Calculated properties

When the V_Cu⁰ defect in Cu2Pt3 in P4/m (30-atom simulation cell, Pt-rich chemical potentials) is calculated with HSE06 (remark: doubtful: it includes the strain energy of another functional's geometry), the energy of formation is 1.18 eV.
We ran PBEsol on the V_Sn⁰ defect (site 1 of 6) in ordered Sn0.375Si0.125Ge0.5 in Cm (48-site supercell, all Δμ = 0 relative to the elemental phases) (remark: doubtful: a label or description may not fit the structure that was computed) and found that its energy of formation is 1.64 eV.
When a neutral Pd vacancy in LaPdGa5 in P4/mmm (28-atom cell, from the pure elements) is calculated with r2SCAN, the energy of formation is 2.58 eV.
When the Mg_i⁰ defect in AlCuPdY3Mg3 in P3 (27-site supercell, all Δμ = 0 relative to the elemental phases) is calculated with HSE06 (remark: doubtful: it includes the strain energy of another functional's geometry), the energy of formation is 1.55 eV.
When a neutral Sn interstitial in Ba2AgZn3Sn4 in P-4m2 (30-atom cell, from the pure elements) is calculated with r2SCAN+SOC (remark: doubtful: it includes the strain energy of another functional's geometry), the energy of formation is 1.91 eV.
When the Ta_Ir⁰ defect in IrTa in P4/mmm (32-atom simulation cell, Ta-rich chemical potentials) is calculated with vdW-DF-cx (remark: doubtful: it includes the strain energy of another functional's geometry), the energy of formation is 0.48 eV.
When a neutral Pd interstitial in Ba6PdAg5 in C2/m (36-atom cell, from the pure elements) is calculated with PET-MAD-S 1.6 (machine-learned potential), the energy of formation is -0.40 eV.
We ran PET-MAD-S 1.6 (machine-learned potential) on a neutral Ga-on-Cu antisite (4-fold site) in YCu2Ga2 in P4/nmm (30-atom cell, from the pure elements) and found that its energy of formation is -0.41 eV.
When the V_Sr⁰ defect (site 2 of 2) in MnSr3N3 in Cmcm (28-site supercell, all Δμ = 0 relative to the elemental phases) is calculated with PBEsol, the energy of formation is 1.93 eV.
When the V_Y⁰ defect (14-fold site) in AlCu2Y3 in P4/mmm (24-site supercell, all Δμ = 0 relative to the elemental phases) is calculated with HSE06 (remark: doubtful: it includes the strain energy of another functional's geometry), the energy of formation is 1.86 eV.
When the V_Pb⁰ defect in Pb3La5Sb in P6_3/mcm (36-site supercell, all Δμ = 0 relative to the elemental phases) is calculated with SOGGA (remark: doubtful: it includes the strain energy of another functional's geometry), the energy of formation is 2.62 eV.
We ran r2SCAN on a neutral Sn vacancy in Cu2SnS2Se in Cm (36-atom cell, from the pure elements) and found that its energy of formation is 1.90 eV.